First-principles data

Compound, Space group, Case, Theory, Remark, Principal ²⁵Mg hyperfine value (smallest in size) [MHz], Principal ²⁵Mg hyperfine value (middle in size) [MHz], Principal ²⁵Mg hyperfine value (largest in size) [MHz]
wurtzite AlN, P63mc, "Mg on Al's site next to Mg on Al's site, charge +1, spin 3/2, about C1 symmetry, nucleus: Mg with 4 N at 1.97 to 2.13 Å, part of the defect, 2.05 Å from the atom with the most spin", HSE06 hybrid DFT, the isotropic part lacks core polarization, 3.60, 5.13, 6.46